First-principles data

| crystal | symmetry | theory | result | lab value |
|---|---|---|---|---|
| Ga3NAs2 | P3m1 | PBEsol | mass density 5.503 g/cc; average nearest-neighbor distance 2.202 Å; a-axis lattice constant 3.746 Å; c-axis lattice parameter 9.264 Å; N-site bond length averaged over the 4 nearest neighbours 2.149 Å | - |
| chalcopyrite copper gallium selenide | I-42d | PBE | calculated smallest direct gap 0.177 eV | band gap = 1.68 eV (bulk) |